Computed values

According to PET-OMat, harmonic (on a structure that the potential relaxed and DFT didn't), monoclinic Sc3TiFe2Si4 (space group Cm, No. 8) has a lowest optical phonon at Γ (negative if imaginary) by a learned potential of 128 cm⁻¹, a highest phonon at Γ without the LO shift by a learned potential of 445 cm⁻¹, a lowest phonon among the waves that double the cell (negative if imaginary) by a learned potential of 70 cm⁻¹, a most imaginary phonon (negative, or 0 if there is none) by a learned potential of 0 cm⁻¹, a top of the phonon spectrum by a learned potential of 445 cm⁻¹ and a mean phonon frequency by a learned potential of 252 cm⁻¹.
At the r2SCAN level, tetragonal GdMo4C4 (space group I4/m, No. 87) shows a magnetic moment of 0.8 μB per atom.
According to r2SCAN, orthorhombic Dy3Au4Si4 (space group Immm, No. 71) has a formation energy of -0.8 eV per atom.
According to PBEsol, monoclinic Li2SrP4O12 (space group C2, No. 5) has a theoretical band gap of 5.6 eV.
At the PBE level, LiRhBe8 (space group P-6m2) shows a formation energy of -0.1 eV per atom.
According to PBE, orthorhombic Nb3PtB4 (space group Pmmm, No. 47) (without spin polarization) has a volume of 11 Å³ per atom.
At the PBE level, orthorhombic Li2Cu2HfSe4 (space group Pban, No. 50) shows a volume of 23 Å³ per atom.
According to r2SCAN, monoclinic CaPu2O6 (space group C2/c, No. 15) has a largest atomic moment of 2.85 μB, a magnetisation of 0.61 T and a lead of parallel spins over the best other order of 7 meV per magnetic atom.
According to r2SCAN, orthorhombic TaNbP2 (space group Imm2, No. 44) has a density of 8.80 g/cm³, an energy above competing phases of -2 meV/atom, a cohesive energy of 6.36 eV/atom and a states at Fermi level of 0.04 per eV per atom.
According to r2SCAN, Ni2TeSe (space group P-6m2) has a volume of 18 Å³ per atom.
At the r2SCAN+U level, triclinic Na11HgMo4F22 (space group P-1, No. 2) shows a largest atomic moment of 1.96 μB, a magnetisation of 0.00 T and a lead of parallel spins over the best other order of -56.8 meV per magnetic atom.
According to r2SCAN, monoclinic Li2MnCrO4 (space group C2/c, No. 15) has a formation energy of -2.3 eV per atom.
According to PBEsol, hexagonal Sc8Ru (space group P-62m, No. 189) has a theoretical band gap of 0.0 eV.
According to HSE06, orthorhombic KNaSe (space group Pnma, No. 62) has a theoretical band gap of 3.0 eV.
At the HSE06 level, cubic potassium hexafluoroyttrate (space group Fm-3m, No. 225) shows a formation energy of -3.4 eV per atom.
At the r2SCAN+rVV10 level, triclinic NaNi2F8 (space group P-1, No. 2) (remark: the magnetic order is undecided) shows a largest atomic moment of 0.84 μB, a magnetisation of 0.09 T and a lead of parallel spins over the best other order of 0.0 meV per magnetic atom.